C1 Hf2 N2 Nb1 (space group I4/mmm) was studied in SCAN, where its density of states N(E) averaged over approximately E$_{F}$ ± 0.2 eV equals 0.267 states/eV per atom.
RhPt5 (space group Cmmm) (-3% biaxial strain in the (010) plane) was studied in LDA, where its density of states N(E) averaged over approximately E$_{F}$ ± 0.2 eV equals 1.822 states/eV per atom.
diamond cubic Sn was studied in TM, where its density of states N(E) averaged over approximately E$_{F}$ ± 0.2 eV equals 0.037 states/eV per atom.
Ti3Sn (space group Pm-3n) was studied in WC, where its density of states N(E) averaged over approximately E$_{F}$ ± 0.2 eV equals 1.648 states/eV per atom.
Ba2 In3 Mg1 (space group Cm) ((001) biaxial strain, ε = -1.5%) was studied in mBEEF, where its density of states N(E) averaged over approximately E$_{F}$ ± 0.2 eV equals 0.481 states/eV per atom.
Ca1 In4 Sb2 (space group R$\bar{3}$m) was studied in rSCAN, where its density of states N(E) averaged over approximately E$_{F}$ ± 0.2 eV equals 0.550 states/eV per atom.
Within LDA, S4 Te2 Zr3 (space group P$\bar{3}$m1) (+1% biaxial strain parallel to (0001), zero out-of-plane strain) is found to have a density of states N(E) averaged over approximately E$_{F}$ ± 0.2 eV of 0.268 states/eV per atom, a strain energy of 1.471 meV per atom and a mean biaxial stress (tension positive) of 1.056 GPa.
As1 Cd1 Pd5 (space group P4/mmm) (keeping the Pd$_{5}$InAs lattice) was studied in MS-PBEl, where its density of states N(E) averaged over approximately E$_{F}$ ± 0.2 eV equals 0.372 states/eV per atom.
Within HSE06, N2 Y1 (space group C2/c) is found to have a density of states N(E) averaged over approximately E$_{F}$ ± 0.2 eV of 0.394 states/eV per atom.
MgIn2 (space group C2/c) was studied in PBEsol, where its density of states N(E) averaged over approximately E$_{F}$ ± 0.2 eV equals 0.437 states/eV per atom, its Drude plasma energy ħω_p averaged over directions equals 7.750 eV and its ρ$_{0λ}$ averaged over transport directions equals 9.596 10⁻¹⁶ Ω m².
Within r2SCAN, ZrTa2Ru3 (space group P4/mmm) is found to have a density of states N(E) averaged over approximately E$_{F}$ ± 0.2 eV of 0.764 states/eV per atom, a Drude plasma energy ħω_p averaged over directions of 4.395 eV, an ω$_{p}$ (basal plane) of 4.402 eV, a free-carrier plasma energy in the c direction of 4.382 eV, a ρ$_{0λ}$ averaged over transport directions of 10.52 10⁻¹⁶ Ω m² and a ρ$_{0λ}$ within the basal plane of 11.33 10⁻¹⁶ Ω m².
Within HSE06, RhSn2 (space group I4/mcm) (+2% biaxial strain in the (001) plane, other dimensions held) is found to have a density of states N(E) averaged over approximately E$_{F}$ ± 0.2 eV of 0.302 states/eV per atom, a strain energy of 14.28 meV per atom and a mean biaxial stress (tension positive) of 5.549 GPa.
Within HSE06, Al1 In1 Y1 Zr1 (space group P4mm) is found to have a density of states N(E) averaged over approximately E$_{F}$ ± 0.2 eV of 0.630 states/eV per atom and an average v$_{F}$ of 3.784 10⁵ m/s.
L12 TiPd$_{3}$ (ε_[111] = -3%, uniaxial) was studied in HSE06, where its density of states N(E) averaged over approximately E$_{F}$ ± 0.2 eV equals 0.290 states/eV per atom, its average v$_{F}$ equals 3.279 10⁵ m/s, its strain energy equals 13.11 meV per atom and its uniaxial stress (+ tensile, − compressive) equals -9.559 GPa.
Within rVV10+SOC, Al1 Cu1 (space group Pmmm) (keeping the PtAl lattice) is found to have a density of states N(E) averaged over approximately E$_{F}$ ± 0.2 eV of 0.411 states/eV per atom.
Zr3SSeTe4 (space group P3m1) (+2% biaxial strain in the (0001) plane, other dimensions held) was studied in r2SCAN+rVV10, where its density of states N(E) averaged over approximately E$_{F}$ ± 0.2 eV equals 0.117 states/eV per atom, its strain energy equals 6.980 meV per atom and its mean biaxial stress (tension positive) equals 2.018 GPa.
1T-TiSe2 (space group P-3m1) (+4.5% shear strain between [1-100] and [0001]) was studied in LDA, where its density of states N(E) averaged over approximately E$_{F}$ ± 0.2 eV equals 0.342 states/eV per atom and its average v$_{F}$ equals 3.646 10⁵ m/s.
Within OFR2, Au1 La1 Sn1 (space group P6$_{3}$mc) ((0001) biaxial strain, ε = -2%) (remark: doubtful: the average over energy may be far from the value at the Fermi level itself, and can even change the other way) is found to have a density of states N(E) averaged over approximately E$_{F}$ ± 0.2 eV of 0.330 states/eV per atom.
F6 Fe1 V1 (space group R$\bar{3}$) was studied in r2SCAN (remark: doubtful: the run may have ended in a false, metastable or unconverged electronic or spin state), where its density of states N(E) averaged over approximately E$_{F}$ ± 0.2 eV equals 0.514 states/eV per atom, its spin polarization near the Fermi level equals -100 % and its largest local spin magnetic moment μ$_{spin}$ equals 4.040 μB.
Within LDA, Co2 Cu2 Ni1 Pt1 (space group P4/mmm) is found to have a density of states N(E) averaged over approximately E$_{F}$ ± 0.2 eV of 1.214 states/eV per atom, a spin polarization near the Fermi level of -66.81 % and a largest local spin magnetic moment μ$_{spin}$ of 1.664 μB.
Ti3Ir2ZnGaAl2 (space group Amm2) was studied in PBEsol, where its density of states N(E) averaged over approximately E$_{F}$ ± 0.2 eV equals 0.758 states/eV per atom, its G$_{H}$ equals 82.68 GPa, its Young's modulus (Voigt–Reuss–Hill average) equals 213.0 GPa, its ν$_{VRH}$ equals 0.288, its longitudinal sound speed in the polycrystalline material equals 5.586 km s⁻¹ and its v$_{t}$ (polycrystal) equals 3.047 km s⁻¹.
Au1 In1 N2 Zr4 (space group P$\bar{6}$m2) was studied in MS-B86bl, where its density of states N(E) averaged over approximately E$_{F}$ ± 0.2 eV equals 0.485 states/eV per atom.
Si3 Y2 (space group Fdd2) (keeping the Sc$_{2}$Si$_{3}$ lattice) was studied in PBEsol, where its density of states N(E) averaged over approximately E$_{F}$ ± 0.2 eV equals 0.316 states/eV per atom.
Within HSE06, fluorite-type CoSi$_{2}$ ((110) biaxial strain, ε = +1%) is found to have a density of states N(E) averaged over approximately E$_{F}$ ± 0.2 eV of 0.265 states/eV per atom and an average v$_{F}$ of 9.569 10⁵ m/s.
Within PBEsol+SOC, Hf1 Ru2 Zr1 (space group Fm$\bar{3}$m) is found to have a density of states N(E) averaged over approximately E$_{F}$ ± 0.2 eV of 0.240 states/eV per atom and an average v$_{F}$ of 4.264 10⁵ m/s.
Ba2Mg3In (space group R-3m) was studied in HSE06, where its density of states N(E) averaged over approximately E$_{F}$ ± 0.2 eV equals 0.736 states/eV per atom, its G$_{H}$ equals 15.75 GPa, its Young's modulus (Voigt–Reuss–Hill average) equals 39.09 GPa, its elastic stiffness coefficient c$_{11}$ equals 46.78 GPa, its elastic stiffness coefficient c$_{12}$ equals 16.83 GPa and its elastic stiffness coefficient c$_{13}$ equals 13.25 GPa.
Au5 Cr1 (space group P4/mmm) was studied in r2SCAN+rVV10 (remark: not the ground state), where its density of states N(E) averaged over approximately E$_{F}$ ± 0.2 eV equals 0.446 states/eV per atom, its spin polarization near the Fermi level equals 24.05 % and its largest local spin magnetic moment μ$_{spin}$ equals 3.779 μB.
Nb1 Pt1 (space group P4/mmm) was studied in r2SCAN, where its density of states N(E) averaged over approximately E$_{F}$ ± 0.2 eV equals 0.548 states/eV per atom and its average v$_{F}$ equals 6.524 10⁵ m/s.
Within r2SCAN+SOC, Al1 Cu1 Nb1 W1 (space group Pmm2) (keeping the NbWIrCu lattice) is found to have a density of states N(E) averaged over approximately E$_{F}$ ± 0.2 eV of 0.615 states/eV per atom and an average v$_{F}$ of 3.209 10⁵ m/s.
Co5 Ir1 (space group C2/m) was studied in rVV10, where its density of states N(E) averaged over approximately E$_{F}$ ± 0.2 eV equals 1.379 states/eV per atom, its spin polarization near the Fermi level equals -36.64 % and its largest local spin magnetic moment μ$_{spin}$ equals 1.582 μB.
Within WC, Co2 In1 Mn1 (space group Fm$\bar{3}$m) is found to have a density of states N(E) averaged over approximately E$_{F}$ ± 0.2 eV of 0.993 states/eV per atom, an average v$_{F}$ of 1.904 10⁵ m/s, a spin polarization near the Fermi level of 12.49 % and a largest local spin magnetic moment μ$_{spin}$ of 2.950 μB.
Within LDA, TaNbFe (space group Imma) is found to have a density of states N(E) averaged over approximately E$_{F}$ ± 0.2 eV of 1.104 states/eV per atom.